When FePtB2 (Imma) is calculated with PBE, the magnetization M is 0.17 μ_B/atom.